Simulation summary

compound; case; theory; remark; result
Ru(0001) + 15.9 O/nm² (adsorbed on the bare surface); reaction H2O(g) → O(surface) + H2(g), 0.76 nm² slab cell; r2SCAN+rVV10; this method missed its lab check; mean ΔE_rxn from zero up to this coverage 0.04 eV
Mo(110) + 7.2 Cl/nm² (adsorbed on the bare surface); reaction 1/2 Cl2(g) → Cl(surface), 0.84 nm² slab cell; rev-vdW-DF2//r2SCAN+rVV10; r2SCAN+rVV10 missed its lab check; "mean ΔE_rxn from zero up to this coverage -2.89 eV; coverage-averaged reaction energy, 4.8 nm⁻² → this coverage -2.64 eV"
initially bare Cu(110), after adsorbing 5.6 Br per nm²; reaction 1/2 Br2(g) → Br(surface), 0.72 nm² cell; r2SCAN+rVV10; this method missed its lab check; "mean ΔE_rxn from zero up to this coverage -2.41 eV; coverage-averaged reaction energy, 2.8 nm⁻² → this coverage -2.44 eV"
hydroxyl-terminated monoclinic-phase HfO2(-111) carrying 2.3 singly coordinated and 2.3 bridging OH groups per nm², after 1.5 OH groups per nm² were each replaced by one Br; reaction OH(surface) + HBr(g) → Br(surface) + H2O(g), 1.31 nm² slab cell; rev-vdW-DF2//r2SCAN+rVV10; not checked against measurements; "mean ΔE_rxn from zero up to this coverage -0.54 eV; coverage-averaged reaction energy, 0.8 nm⁻² → this coverage -0.55 eV"
originally pristine α-quartz SiO2(0001) siloxane surface that has adsorbed 1.4 HBr per square nanometer; reaction HBr(g) → HBr(surface, split or whole), 1.44 nm² slab cell; r2SCAN+rVV10; "not checked against measurements; a rebuilt layer, which a real surface needn't reach"; "mean ΔE_rxn from zero up to this coverage -0.76 eV; coverage-averaged reaction energy, 0.7 nm⁻² → this coverage -0.76 eV"
Al(110) + 1.1 O/nm² (adsorbed on the bare surface); reaction 1/2 O2(g) → O(surface), 0.90 nm² slab cell; RPBE//r2SCAN+rVV10; r2SCAN+rVV10 missed its lab check; mean ΔE_rxn from zero up to this coverage -3.58 eV
Br adsorbed on clean Si(100)-p(2×2) with tilted dimers, 5.1 atoms/nm²; reaction Br(g) → Br(surface), 1.18 nm² slab cell; rev-vdW-DF2//r2SCAN+rVV10; r2SCAN+rVV10 missed its lab check on metals; mean ΔE_rxn from zero up to this coverage -3.49 eV
rearranged form of bare β-Ga2O3(010), after replacing 7.3 O per nm² by S; reaction O(surface) + 1/2 S2(g) → S(surface) + 1/2 O2(g), 1.37 nm² slab cell; rev-vdW-DF2//r2SCAN+rVV10; "not checked against measurements; a rebuilt layer, which a real surface needn't reach"; mean ΔE_rxn from zero up to this coverage 0.87 eV
originally bare TiN(100) in which 5.6 N per nm² were replaced by 2 O apiece; reaction N(surface) + 2 H2O(g) → 2 O(surface) + NH3(g) + 1/2 H2(g), 0.71 nm² slab cell; rev-vdW-DF2//r2SCAN+rVV10; "not checked against measurements; a rebuilt layer, which a real surface needn't reach"; "mean ΔE_rxn from zero up to this coverage -1.93 eV; coverage-averaged reaction energy, 2.8 nm⁻² → this coverage -2.48 eV"
AlN(10-10), with one OH on each top Al and one H on each top N, after adsorbing 8.6 HCl per nm²; reaction HCl(g) → HCl(surface, split or whole), 0.93 nm² cell; rev-vdW-DF2//r2SCAN+rVV10; "not checked against measurements; a rebuilt layer, which a real surface needn't reach; the starting surface has a lower form"; "mean ΔE_rxn from zero up to this coverage -1.05 eV; coverage-averaged reaction energy, 6.5 nm⁻² → this coverage -0.58 eV"
F-covered InP(110) at a coverage of 5.4 F atoms/nm², starting from the clean surface; reaction HF(g) → F(surface) + 1/2 H2(g), 1.47 nm² slab cell; r2SCAN+rVV10; "this method missed its lab check on metals; a rebuilt layer, which a real surface needn't reach"; mean ΔE_rxn from zero up to this coverage -0.74 eV
H-passivated Si0.5Ge0.5(100)-2×1 (1 H/dimer atom) at an added O coverage of 19.6 atoms nm⁻²; reaction 1/2 O2(g) → O(surface), 1.23 nm² slab cell; RPBE//r2SCAN+rVV10; "r2SCAN+rVV10 missed its lab check on metals; a rebuilt layer, which a real surface needn't reach; one random arrangement of the alloy"; "mean ΔE_rxn from zero up to this coverage -3.16 eV; coverage-averaged reaction energy, 13.1 nm⁻² → this coverage -2.90 eV"